- tetragonal NiYB₄ (#139): derived from the RPA on formation and cohesion (on PBEsol's orbitals) heat of formation per weight by the RPA 1.799 kJ/g
- YNi2Si (Pnma): derived from the RPA on formation and cohesion (on PBEsol's orbitals) heat of formation per weight by the RPA 1.131 kJ/g
- orthorhombic Al₄NiY (#63): derived from the RPA on formation and cohesion (on PBEsol's orbitals) heat of formation per weight by the RPA 1.293 kJ/g
- hexagonal BeScSi (#194): derived from the RPA on formation and cohesion (on PBEsol's orbitals) heat of formation per weight by the RPA 2.124 kJ/g
- tetragonal Ni₂YSi₂ (#139): derived from the RPA on formation and cohesion (on PBEsol's orbitals) heat of formation per weight by the RPA 1.509 kJ/g